First-principles data

Ba4Nb3O10 (space group I4/mmm), neutral Ba vacancy (12-fold site), 34-atom cell, from the pure elements; DFT-PBEsol; energy of formation: 2.88 eV
RuBa3N3 (space group No. 176), neutral Ru-site vacancy, 28-atom cell, chemical potentials of the pure elements; DFT-r2SCAN; energy of formation: 3.14 eV
HfPd14Al (space group P4/mmm), neutral Pd vacancy (site 2 of 5), 32-atom cell, from the pure elements; DFT-PBEsol; energy of formation: 1.31 eV
CuMgAs (space group No. 62), neutral Mg-site vacancy (9-fold site), 48-atom cell, chemical potentials of the pure elements; PET-OMAD-S (machine-learned potential); energy of formation: 1.25 eV
AuCu5 (space group Cmmm), neutral Au vacancy, 36-atom cell, Au-rich; PET-MAD-S 1.6 (machine-learned potential); energy of formation: 1.62 eV
LiCl2 (space group No. 2), neutral Cl-site vacancy (1-fold site), 24-site supercell, μ_Li at the Li-rich limit; DFT-HSE06 (remark: doubtful: it includes the strain energy of another functional's geometry); energy of formation: -1.02 eV
AlPtMo3Nb3 (space group No. 146), neutral Mo antisite on the Nb site, 32-atom cell, chemical potentials of the pure elements; r2SCAN+SOC (remark: doubtful: it includes the strain energy of another functional's geometry); energy of formation: 0.27 eV
AgCsPSe3 (space group No. 14), neutral Se-site vacancy (site 3 of 3), 24-atom cell, chemical potentials of the pure elements; LAK (remark: doubtful: it includes the strain energy of another functional's geometry); energy of formation: 0.81 eV
ordered Sn0.1Si0.4Ge0.5 (space group No. 44), neutral Sn antisite on the Ge site (site 5 of 5), 30-atom cell, chemical potentials of the pure elements; DFT-r2SCAN; energy of formation: 0.32 eV
AlB2As3 (space group No. 156), neutral As antisite on the Al site, 54-atom cell, chemical potentials of the pure elements; DFT-r2SCAN; energy of formation: 2.23 eV
Al2RuHf6 (space group No. 189), neutral Ru antisite on the Hf site (13-fold site), 27-atom cell, chemical potentials of the pure elements; AM05 (remark: doubtful: it includes the strain energy of another functional's geometry); energy of formation: 0.73 eV
Y3Zr3TaN8 (space group R-3m), neutral Ta interstitial, 60-atom cell, from the pure elements; DFT-PBEsol (remark: doubtful); energy of formation: -0.81 eV
Sn3AuNa2 (space group No. 194), neutral Au antisite on the Na site (6-fold site), 24-atom cell, chemical potentials of the pure elements; PET-OMAD-S (machine-learned potential); energy of formation: 1.18 eV
SnRh2Cr (space group No. 139), neutral Rh antisite on the Sn site, 32-atom cell, chemical potentials of the pure elements; DFT-PBEsol; energy of formation: 1.51 eV
InZnCoZr (space group No. 216), neutral Zn antisite on the Zr site, 32-atom cell, chemical potentials of the pure elements; DFT-HSE06 (remark: doubtful: it includes the strain energy of another functional's geometry); energy of formation: -4.96 eV
Ga5PtSc3 (space group No. 189), neutral Ga antisite on the Sc site, 27-atom cell, chemical potentials of the pure elements; DFT-PBEsol; energy of formation: 2.23 eV